Computed values

With r²SCAN+rVV10, we obtain for ZrO2 with the antipolar Pbca structure (epitaxially strained to the (101) plane of the polar phase at -3% biaxial strain, in its own lowest-energy orientation) a Bader charge of Zr (average) of 2.68 e and a Bader charge of O (average) of -1.34 e.
With r²SCAN+rVV10, we obtain for Pca2₁ Hf0.5Zr0.5O2 with 12.5% Cr on cation sites, compensated by vacancies on 3.12% of O sites (σ = 0, single SQS configuration, Hf14Zr14Cr4O62) a Bader charge of Zr (average) of 2.69 e.
Calculations on ferroelectric Pca21-phase ZrO2 with uncompensated V_O (3.12% of O sites) (constrained to polar-phase (111) (ε_biaxial = -2%), own most stable orientation, Zr32O62 per cell) with r²SCAN+rVV10 yield a Bader charge of Zr (average) of 2.61 e and a Bader charge of O (average) of -1.35 e.